1. Au4InP10 [R3m]: r²SCAN density of electronic states g(E) within roughly 0.4 eV on either side of the Fermi level 0.262 states/eV per atom
2. CsLiPbSe2 [C2/m, monoclinic], (1 0 0) face, 7.6 Å thick: HSE06 theoretical band gap Eg 2.37 eV
3. NaAlSe2 [C2/m, monoclinic]: HISS theoretical maximum gap around the Fermi energy 4.026 eV, theoretical energy separation between the highest filled and lowest empty states 4.026 eV
4. In3GaTeSe3 [Cm], Br substituting for Te (next to 3 In), 1 in 6: r²SCAN+D3(BJ) a-axis length 6.967 angstrom, lattice parameter b 4.022 angstrom, c-axis length 33.90 angstrom, mean dopant-site bond length (CN = 3) 2.815 angstrom, change in cell volume per atom -0.574 %
5. Ba2Pb2Hf3ZrO12 [P-4m2]: HSE06 theoretical band gap Eg 4.36 eV
6. BaV3O8 [P21/m]: HSE06 (remark: doubtful) theoretical maximum gap around the Fermi energy 2.801 eV
7. VNbO4 [C2/m, monoclinic], (1 1 0) face, 3.7 Å thick: r²SCAN electron affinity 4.41 eV
8. AgCuAl3 [I4mm, tetragonal]: PBEsol (remark: doubtful) density of electronic states g(E) within roughly 0.4 eV on either side of the Fermi level 0.331 states/eV per atom
9. Cs5H4Br [C2/m, monoclinic], (0 1 0) face, 9.1 Å thick: HSE06 surface energy 0.17 J m⁻²
10. Zr5Sn3C [P63/mcm, hexagonal]: LDA density of electronic states g(E) within roughly 0.4 eV on either side of the Fermi level 0.570 states/eV per atom
11. CsAg2BrCl2 [Cmcm, orthorhombic]: SevenNet-l3i5 (machine-learned potential) bulk modulus B 8 GPa
12. TaOI2, neutral Ta vacancy in a sheet, 32-atom cell, chemical potentials of the pure elements: r²SCAN+D3(BJ)-ATM defect formation energy 6.03 eV
13. Co2NiCuAl4 [P4/mmm, tetragonal], neutral Co vacancy, 32-atom cell, chemical potentials of the pure elements: r²SCAN defect formation energy 1.03 eV
14. LaTaN2O [Pbcm]: PBE0 theoretical maximum gap around the Fermi energy 2.980 eV, theoretical energy separation between the highest filled and lowest empty states 2.980 eV [experiment: LaTaN2O (perovskite): optical gap 2.0 eV (powder, from absorption onset wavelength, diffuse reflectance)]
15. GeSb2Te4 [R-3m]: r²SCAN density of electronic states g(E) within roughly 0.4 eV on either side of the Fermi level 0.447 states/eV per atom
16. Hf2IrPd [Cmcm]: OFR2 density of electronic states g(E) within roughly 0.2 eV on either side of the Fermi level 0.660 states/eV per atom